Calculated properties

We ran r2SCAN+rVV10 on InTe (space group Fm-3m) and found that its lowest plasma energy ħω_p over all polarisations is 6.80 eV, its intermediate principal plasma energy normalized to the largest is 1, its flat-surface solar absorptance is 38 %, its daylight transmittance at a film thickness of 10 nm is 29 %, its localized surface plasmon resonance quality factor −ε1/ε2 at 633 nm is 0.00 and its spectral reflectance at 633 nm is 29 %.